Computed values

Within r²SCAN+rVV10, InMe3 adsorbed on amorphous Si3N4 with 4.3 F and 4.3 NH per nm² (molecular adsorbate, areal density 0.86 nm⁻²) (remark: one small patch, and a learned potential made the glass; the surface is metastable, as it has a lower form) is found to have a slab deformation energy of 0.05 eV, a deformation energy of the adsorbate of 0.13 eV, an interaction energy of the deformed adsorbate and surface of -1.02 eV and a change in nonlocal dispersion energy on adsorption of -0.39 eV.
Within r²SCAN+rVV10, SiMe3(NHSiMe3) adsorbed on Si(111), with one Cl on each top Si atom (coverage 0.87 per nm², intact) is found to have a slab deformation energy of 0.00 eV, a deformation energy of the adsorbate of 0.03 eV, an interaction energy of the deformed adsorbate and surface of -0.47 eV and a change in nonlocal dispersion energy on adsorption of -0.37 eV.
Within r²SCAN+rVV10, NH2 adsorbed on α-cristobalite SiO2(101) with 4.9 NH2 per nm² (molecular adsorbate, areal density 0.61 nm⁻²) (remark: the surface is metastable, as it has a lower form) is found to have a slab deformation energy of 0.05 eV, a deformation energy of the adsorbate of 0.00 eV, an interaction energy of the deformed adsorbate and surface of -0.48 eV, a change in nonlocal dispersion energy on adsorption of -0.10 eV, a change in zero-point energy upon adsorption of 0.07 eV and a highest harmonic vibrational frequency of the adsorbate of 3426 1/cm.
Within r²SCAN+rVV10, SiH2Cl2 adsorbed on the clean α-Al2O3(1-102) surface (molecular adsorbate, areal density 0.82 nm⁻²) is found to have a slab deformation energy of 1.43 eV, a deformation energy of the adsorbate of 3.00 eV, an interaction energy of the deformed adsorbate and surface of -6.66 eV, a change in nonlocal dispersion energy on adsorption of -0.40 eV, a change in zero-point energy upon adsorption of 0.06 eV and a highest harmonic vibrational frequency of the adsorbate of 2322 1/cm.
Within r²SCAN+rVV10, iPrOH adsorbed on bare monoclinic HfO2(001) (molecular adsorbate, areal density 0.95 nm⁻²) (remark: the surface is metastable, as it has a lower form; at best metastable, as a reacted form is lower in r2SCAN+rVV10; a bond of the surface opens) is found to have a slab deformation energy of 0.54 eV, a deformation energy of the adsorbate of 0.19 eV, an interaction energy of the deformed adsorbate and surface of -3.12 eV and a change in nonlocal dispersion energy on adsorption of -0.38 eV.
ZrCl4 on the GaN(0001) surface with three F atoms per four top-layer Ga (molecular adsorbate, areal density 0.95 nm⁻²) was studied in r²SCAN+rVV10 (remark: the slab has an unscreened polarization field; a bond of the surface opens), where its slab deformation energy equals 1.94 eV, its deformation energy of the adsorbate equals 1.48 eV, its interaction energy of the deformed adsorbate and surface equals -6.51 eV, its change in nonlocal dispersion energy on adsorption equals -0.54 eV, its change in zero-point energy upon adsorption equals 0.03 eV and its highest harmonic vibrational frequency of the adsorbate equals 420 1/cm.
Ti(NMe2)4 adsorbed on Si0.5Ge0.5(100), with OH on each dimer's Si and H on its Ge, on alternate sides of the row (coverage 0.82 per nm², intact) was studied in r²SCAN+rVV10 (remark: one random arrangement of the alloy), where its slab deformation energy equals 0.18 eV, its deformation energy of the adsorbate equals 0.25 eV, its interaction energy of the deformed adsorbate and surface equals -1.46 eV and its change in nonlocal dispersion energy on adsorption equals -0.59 eV.